formula & case & functional & remark & In contribution to the conduction band minimum [%] & CB edge exchange splitting (minority spin minus majority spin) [eV] \\
\hline
ZnTe (F-43m) at a substitutional In doping level of 2.8×10²⁰ cm⁻³ (Zn-site dopant fraction x = 1.56%) & periodic array of neutral dopants, at the undoped r2SCAN+rVV10 lattice, no spin-orbit coupling & LAK on r2SCAN geometries & not checked against measurements & 8.2 & -0.077 \\
4H-SiC (P63mc) doped with 3.8×10²⁰ cm⁻³ In (0.781% of the C sublattice) & periodic array of neutral dopants, site beside 4 Si (hexagonal), at the undoped r2SCAN lattice, site symmetry 3m, no spin-orbit coupling & r2SCAN & not checked against measurements; another form is close in energy, and other methods may prefer it & 2.1 & 0.007 \\